Calculated properties

According to PBEsol+D3(BJ), CdBrCl (Cm) (remark: doubtful: it includes the strain energy of another functional's geometry) has an energy relative to the composition-weighted average of CdCl₂ and CdBr₂ in their R3̄m forms of 2.894 meV atom⁻¹.